| Formula | System | Theory | Remark | Result |
|---|---|---|---|---|
| reaction Mo((CH3)3CNH)((CH3)3CN)(NH3)* → Mo((CH3)3CN)(NH3)* + (CH3)3CNH* on Mo/N-terminated β-Mo2N(001) | - | harmonic transition-state theory on optB88-vdW//rev-vdW-DF2 | the same calculation in rev-vdW-DF2 missed its lab check on barriers; the program warned about an electronic state | log₁₀ of the forward rate constant kf (s⁻¹) at 200 °C 1.4; log₁₀ of the forward rate constant kf (s⁻¹) at 300 °C 3.4; log₁₀ of the forward rate constant kf (s⁻¹) at 400 °C 4.9; log10 of the reverse reaction rate per site in s⁻¹ at unit coverages and 300 °C 10.1 |
| adsorbate-free Si(001)-(2×1) strained biaxially by −3.0% in the surface plane | reaction Sn (adatom) + Si (top layer) → Sn (top layer) + Si (adatom) (incorporation of an adatom), 2.22 nm² simulation cell | r²SCAN+rVV10 | - | average Sn adatom–substrate bond length 2.72 Å; average distance from the top-layer Sn atom to its bonded host neighbors 2.66 Å |
| splitting of RuCl2(CO)2* into RuCl2(CO)* and CO* on the (0001) face of ruthenium with preadsorbed oxygen at 9.8 × 10¹⁴ cm⁻² | periodic surface cell of 1.02 square nanometres | RPBE//rev-vdW-DF2 | this method puts whole depositions too far uphill; the layer rearranges into a higher form than its reference, and a lower one may exist | ΔrE for separately adsorbed species 0.00 eV |
| low-density amorphous InGaZnO4 (5.24 g/cm³) | O atom (of a hydroxyl; neighbours Zn at 1.95 Å (which has 4 O), In at 2.19 Å (6 O); H at 0.963 Å; 0.96 Å from the defect) at interstitial H (charge -1; as a hydroxyl; nearest metals Zn at 2.5 Å, Ga at 2.7 Å, In at 2.9 Å, Ga at 3.3 Å and Ga at 3.6 Å) | r²SCAN | such values missed their lab check; a learned potential made the glass; metals trap two of the electrons, and in HSE06 such forms are almost never as stable as charge +1; includes a lasting rearrangement of the glass | ¹⁷O quadrupolar coupling constant C_Q -7.43 MHz; asymmetry parameter of the nuclear quadrupole interaction 0.85 |
| cleavage of the Si–F bond by water, assisted by HF, in the SiH2(SiH3)–F cluster model of halogen-etched silicon in aqueous solution | 3 added explicit waters, c(etchant) = 1 mol/L, along the associative path | ωB97M-V/SMD//B3LYP-D4 | this method missed its lab check; the change with temperature is unreliable | Gibbs energy of activation at 80 °C taken as the largest increase from the reactants or any preceding minimum 68.9 kJ mol⁻¹; log10 of the Eyring rate constant per bond (s⁻¹) at 80 °C and 1 M etchant 2.7 |
| T-phase (P42/nmc) HfO2 (101) film with 5 layers of metal ions and vacuum on both sides | 5 adsorbed H2O per face per 45 Å² surface unit cell, indices based on a 3.6 × 3.6 × 5.2 Å unit cell | r²SCAN+rVV10 | not checked against measurements; it may have no barrier to the lower form; only metastable | surface stress σs parallel to the 7.13 Å side of the cell (+ tensile, − compressive) -1.62 N/m; surface stress τ transverse to the 7.13 Å unit-cell edge (τ > 0 tensile) -1.43 N/m; shear surface stress abs(f12) (axis 1 along the 7.13 Å lattice vector) 0.85 N/m |
| amorphous In-Ga oxide (In:Ga = 3:1) | In atom (with a share of the trapped electrons; neighbours O at 2.11, 2.16 and 2.19 Å; nearest metal In at 2.77 Å; 4.14 Å from the defect) at interstitial H (charge -1; as a hydroxyl; nearest metals In at 2.4 Å, In at 2.5 Å, In at 2.6 Å, Ga at 2.9 Å and In at 2.9 Å) | r²SCAN | not checked against measurements; a learned potential made the glass; it may ionize in a larger cell; metals trap two of the electrons, and in HSE06 such forms are almost never as stable as charge +1; without the cell's charged background, about 0.2 eV higher per unit of positive charge; with the core hole its sign may differ | ΔEB(In 1s, initial state) with respect to the pristine-film In average 0.04 eV; ΔEB(In 1s, initial state) with respect to the same site in the defect-free cell -0.15 eV |
| Sn at the Σ17 (530)[001] symmetric tilt grain boundary in bcc Mo | one solute atom per 0.87 nm² | RPBE | the same calculation in r2SCAN missed its lab check | minimum segregation energy over all sites, relative to a substitutional site in bulk Mo (negative if bound) -0.78 eV |
| gas-phase reaction Ag(hfac)(NMe3) → Ag(hfac) + NMe3 | hfac: hexafluoroacetylacetonato | ωB97M-V//PBE0-D3(BJ) | not checked against measurements | bond dissociation enthalpy, ΔH_298 107.9 kJ mol⁻¹; G(products) − G(reactants) at 298 K and 1 bar 61 kJ mol⁻¹; G(products) − G(reactants) at 500 K and 1 bar 27 kJ mol⁻¹; G(products) − G(reactants) at 700 K and 1 bar -7 kJ mol⁻¹ |
| amorphous Zr2Al2O7 | reaction Al-O + NH3 → Al-NH2 + H-O of one molecule with one Al-O bond, at one 1.78 Å bond picked as typical, with the attacked Al bonded to 5 O, and the leaving O to 2 Al and 1 Zr at angles of 95° and 136° to the bond | r²SCAN+rVV10 | this method missed its lab check on reaction energies; a learned potential made the glass; other bonds change too; the search is unsure in glasses with a metal; the attacked bond doesn't fully break; includes a lasting rearrangement of the glass | reaction energy ΔE referenced to the isolated molecule and the bare glass, negative if favorable 1.45 eV |
| reactant complex of the gas-phase oxidative addition Ir(acac)(cod) + HCl → IrH(acac)(cod)Cl | singlet; acac: acetylacetonate, cod: 1,5-cyclooctadiene | PW6B95-D3(BJ)//ωB97X-D3(BJ) | not checked against measurements | H(298 K) − ΣH(free reactants, 298 K) -33.0 kJ mol⁻¹ |
| gas-phase dissociative electron attachment e⁻ + RhMeCl → RhCl⁻ + CH3 | - | r²SCAN-D4//ωB97X-D3(BJ) | not checked against measurements | thermochemical threshold at 0 K 0.57 eV |
| La,Ce-codoped polar orthorhombic (Pca2_1) Hf0.5Zr0.5O2 with La on 12.5% and Ce on 6.25% of the cation sites and compensating vacancies on 3.12% of the O sites | zero pressure, single Hf13Zr13La4Ce2O62 SQS realization, uniform (no nucleation or domain walls) switching through the tetragonal phase | r²SCAN+rVV10 | not checked against measurements; the polar phase is strongly distorted; the tetragonal structure is distorted; the reversed state isn't stable | activation energy to reach the tetragonal phase 7.9 meV per formula unit |
| cleavage of adsorbed SiF3I into adsorbed SiF2I and one F adatom on the Si-terminated (021) face of TiSi2 in the C49 structure (lattice constants ordered a < c < b) | - | optB88-vdW//rev-vdW-DF2 | not checked against measurements; a pose with a barely broken bond is lower | ΔrE for separately adsorbed species -0.52 eV |
| O2/W(110) | - | rev-vdW-DF2 | this method missed its lab check on binding energies; some starts fell apart, so it may be short-lived | adsorption Gibbs free energy ΔG_ads(T, p) at T = 200 °C and p = 10 Pa, harmonic approximation -0.47 eV; adsorption Gibbs free energy ΔG_ads(T, p) at T = 300 °C and p = 10 Pa, harmonic approximation -0.24 eV; adsorption Gibbs free energy ΔG_ads(T, p) at T = 400 °C and p = 10 Pa, harmonic approximation -0.02 eV |
| (0001)-oriented α-Al2O3 with its surface hydroxylated to 15.3 bridging OH per nm² | surface O atom (bonded to 2 Al, and to Al of the adsorbate; accepting an H bond from O; 0.1 Å above the adsorbate-free surface's top heavy atom) beside the adsorbed product of the step O-SiMe3* + Al2Me6 → O-Al2Me5* + SiMe4 (earlier: SiMe3(NMe2) binds at O-H and loses NMe2 as HNMe2), surface concentration Γ = 0.73 nm⁻² | r²SCAN+rVV10 | the product may have lower forms | O-Al bond length (min) 1.80 Å; maximum bond distance r_max(O–Al) 1.91 Å; oxygen–aluminum bond distance to the adsorbate 1.77 Å; H···A distance as acceptor A in O–H···A 2.29 Å |